With vdW-DF-cx, we obtain for Hf2SiGeTe8 in Cm (remark: doubtful: it includes the strain energy of another functional's geometry) an excess enthalpy over a mechanical mixture of Cmc21 HfGeTe$_{4}$ and Cmc21 HfSiTe$_{4}$ of 0.689 meV atom⁻¹.